[r2SCAN ΔSCF on r2SCAN+rVV10 geometries] hydroxylated monoclinic HfO2(-111), with 2.3 terminal OH and 2.3 bridging OH per nm², surface Hf atom (bonded to 6 O, and to Cl of the adsorbate; 1.5 Å below the adsorbate-free surface's top heavy atom; one of 2 alike) beside reacted SiCl2 (split into ClSi (on Hf and O) and Cl (on Hf)), coverage 0.76 per nm² (remark: its lab check passed, but had no case like this; other products may be lower; less sure for a transition metal in a compound): Hf 4f7/2 core-level shift with respect to the substrate line = 0.09 eV, initial-state Hf 4f7/2 chemical shift referenced to the substrate signal = 0.02 eV, Hf 4f7/2 XPS shift due to final-state effects, measured from the substrate's own peak = 0.07 eV
[r2SCAN ΔSCF on r2SCAN+rVV10 geometries] α-cristobalite SiO₂(101) surface with 4.9 single silanol groups per nm², Hf atom (in C6H15HfO3; bonded to 3 O, and to 2 O of the surface) of the adsorbed product of the step O-Hf(OiPr)3* + H2O → O-Hf(OH)(OiPr)2* + iPrOH (earlier: Hf(OiPr)4 monomer binds at O-H and loses OiPr as iPrOH), adsorption density 0.61 nm⁻² (remark: not checked against measurements; the product may have lower forms; less sure for a transition metal in a compound): core-level Hf 4f7/2 binding-energy shift (relative to Hf bonded to 4 O in gaseous Hf(OiPr)4) = 1.02 eV, initial-state part of the Hf 4f7/2 shift (relative to Hf bonded to 4 O in gaseous Hf(OiPr)4) = 1.49 eV, final-state (screening) part of the Hf 4f7/2 shift (relative to Hf bonded to 4 O in gaseous Hf(OiPr)4) = -0.47 eV